Simulation summary

According to PBEsol ΔSCF on r²SCAN+rVV10 geometries, a surface Ru atom (bonded to 9 Ru, and to N and Ti of the adsorbate; 0.1 Å above the adsorbate-free surface's top heavy atom; one of 2 alike) beside the adsorbed product of the step Ti(NMe2)4 → Ti(NMe2)3* + NMe2* on bare Ru(0001) (coverage 0.99 per nm²) (remark: its lab check passed, but had no case like this; the product may have lower forms) has a core-level Ru 3d5/2 binding energy (from the Fermi level, calibrated to one measured line) of 279.86 eV and a core-level Ru 3d5/2 binding-energy shift (relative to the substrate's own line) of -0.14 eV.